{"formula": "copper(II) stannate", "sg": "R-3, No. 148", "xc": "TPSS", "remark": "not the ground state", "net spin moment [μB/atom]": 0.00}
{"formula": "GeCrTe3", "case": "ultrathin sheet", "xc": "rSCAN", "net spin moment [μB/atom]": 0.60}
{"formula": "Nb2TiVSe8", "sg": "C2/m, No. 12", "case": "+1.5% biaxial strain in the (001) plane", "xc": "HSEsol", "net spin moment [μB/atom]": 0.21}
{"formula": "normal spinel cobalt gallate", "case": "+2% uniaxial strain along [110]", "xc": "PBE", "net spin moment [μB/atom]": 0.00}
{"formula": "Na3Fe3MnO8", "sg": "R-3m", "xc": "r2SCAN", "net spin moment [μB/atom]": 0.80}
{"formula": "SrCaFeNbO6", "sg": "F-43m", "xc": "revPBE", "net spin moment [μB/atom]": 0.10}
{"formula": "ferrous bromide", "case": "ultrathin sheet", "xc": "PBE", "net spin moment [μB/atom]": 1.33}
{"formula": "barium manganate(V)", "sg": "R-3m, No. 166", "xc": "PBE", "net spin moment [μB/atom]": 0.31}